Simulation summary

When CaMoO3 (calcium molybdenum oxide) (#15) is calculated with r2SCAN+U shifted to the HSE06 gap, the refractive index at 589 nm in a direction 6° from the b axis is 1.53, the refractive index at 589 nm at 55° to the c axis is 1.40 and the RI at 589 nm (vibration direction 35° from a) is 2.16.
When C17H14N4S (P21) is calculated with r2SCAN+rVV10 shifted to the HSE06 gap, the refractive index at 589 nm at 11° to the c axis is 1.87, the RI at 589 nm (vibration direction 29° from a) is 2.15 and the refractive index n_b at 589 nm is 2.24.
We ran r2SCAN shifted to the HSE06 gap+SOC on TlSr2AtO6 (#146) and found that its refractive index at 589 nm (E ⊥ c) is 3.18 and its refractive index along the c axis at 589 nm is 3.08.
We ran r2SCAN shifted to the HSE06 gap on Sr3Al2MoO9 (P-3m1) and found that its refractive index at 589 nm (E ⊥ c) is 2.25 and its refractive index along the c axis at 589 nm is 2.28.
We ran r2SCAN shifted to the HSE06 gap on LiTl3F4 (lithium thallium fluoride) (#31) and found that its refractive index along the a axis at 589 nm is 2.03, its refractive index n_b at 589 nm is 2.01 and its refractive index along the c axis at 589 nm is 2.01.
When Tl2CS3 (thallium(I) trithiocarbonate) (#15) is calculated with r2SCAN+rVV10 shifted to the HSE06 gap, the RI at 589 nm (vibration direction 25° from a) is 2.71, the refractive index at 589 nm at 53° to the c axis is 3.29 and the refractive index n_b at 589 nm is 3.30.
When RaSr2As2 (radium strontium arsenide) (#164) is calculated with r2SCAN+rVV10 shifted to the HSE06 gap, the refractive index at 589 nm (E ⊥ c) is 3.11 and the refractive index along the c axis at 589 nm is 3.12.
When InS2BrO8 (C2/m) is calculated with r2SCAN shifted to the HSE06 gap, the refractive index n_b at 589 nm is 1.56, the refractive index at 589 nm at 20° to the c axis is 1.57 and the RI at 589 nm (vibration direction 35° from a) is 1.84.
When KCdAsCl6 (P312) is calculated with r2SCAN+rVV10 shifted to the HSE06 gap, the refractive index at 589 nm (E ⊥ c) is 1.99 and the refractive index along the c axis at 589 nm is 1.96.
When CaIBr (calcium bromide iodide) (#11) is calculated with r2SCAN+rVV10 shifted to the HSE06 gap, the refractive index at 589 nm for light polarized nearly perpendicular to the ab plane is 1.87, the RI at 589 nm (vibration direction 8° from a) is 1.89 and the refractive index n_b at 589 nm is 1.89.
When CsCrH2F6 (#15) is calculated with r2SCAN+U+rVV10 shifted to the HSE06 gap, the refractive index along the a axis at 589 nm is 1.45, the n(589 nm, E ⊥ ab) is 1.49 and the refractive index n_b at 589 nm is 1.50.
When CrNb2O6 (chromium niobium oxide) (#136) is calculated with r2SCAN+U shifted to the HSE06 gap, the refractive index at 589 nm (E ⊥ c) is 2.58 and the refractive index along the c axis at 589 nm is 3.61.
When Mg2AlPaS6 (magnesium aluminum protactinium sulfide) (#146) is calculated with r2SCAN shifted to the HSE06 gap, the refractive index at 589 nm (E ⊥ c) is 2.67 and the refractive index along the c axis at 589 nm is 2.69.
We ran r2SCAN+rVV10 shifted to the HSE06 gap on Cs2DyLuS4 (cesium dysprosium lutetium sulfide) (#164) and found that its refractive index at 589 nm (E ⊥ c) is 2.31 and its refractive index along the c axis at 589 nm is 2.25.
We ran r2SCAN+rVV10 shifted to the HSE06 gap on C16H26Cl2CoN2O2 (#2) and found that its refractive index at 589 nm in a direction 43° from the b axis is 1.53, its RI at 589 nm (vibration direction 27° from a) is 1.71 and its refractive index at 589 nm at 6° to the c axis is 1.74.
We ran r2SCAN+rVV10 shifted to the HSE06 gap on Ba2GeSe2S2 (#11) and found that its refractive index at 589 nm for light polarized almost perpendicular to the bc plane is 2.40, its refractive index at 589 nm at 5° to the c axis is 2.42 and its refractive index n_b at 589 nm is 2.54.
We ran r2SCAN+rVV10 shifted to the HSE06 gap on intermetallic Ba8AgBi5 (#82) and found that its refractive index at 589 nm (E ⊥ c) is 4.28 and its refractive index along the c axis at 589 nm is 4.07.
We ran r2SCAN shifted to the HSE06 gap on AgH2F3 (#15) and found that its refractive index at 589 nm for light polarized nearly perpendicular to the ab plane is 1.52, its RI at 589 nm (vibration direction 3° from a) is 1.55 and its refractive index n_b at 589 nm is 1.55.
When C6H18Cl2N2O4 (#1) is calculated with r2SCAN+rVV10 shifted to the HSE06 gap, the RI at 589 nm (vibration direction 54° from a) is 1.58, the refractive index at 589 nm in a direction 43° from the b axis is 1.61 and the refractive index at 589 nm at 30° to the c axis is 1.62.
When Li3P7 (trilithium heptaphosphide) (#19) is calculated with r2SCAN shifted to the HSE06 gap, the refractive index along the a axis at 589 nm is 2.93, the refractive index n_b at 589 nm is 2.93 and the refractive index along the c axis at 589 nm is 2.95.
We ran r2SCAN shifted to the HSE06 gap+SOC on BaUON2 (#123) and found that its refractive index at 589 nm (E ⊥ c) is 3.30 and its refractive index along the c axis at 589 nm is 2.60.
When C10H18O6 (#14) is calculated with r2SCAN+rVV10 shifted to the HSE06 gap, the RI at 589 nm (vibration direction 16° from a) is 1.62, the refractive index n_b at 589 nm is 1.64 and the refractive index at 589 nm at 11° to the c axis is 1.65.
We ran r2SCAN shifted to the HSE06 gap on Li2SnF6 (lithium hexafluorostannate) (#136) and found that its refractive index at 589 nm (E ⊥ c) is 1.44 and its refractive index along the c axis at 589 nm is 1.46.
We ran r2SCAN+rVV10 shifted to the HSE06 gap on CdHfCl6 (cadmium hafnium chloride) (#163) and found that its refractive index at 589 nm (E ⊥ c) is 1.91 and its refractive index along the c axis at 589 nm is 1.87.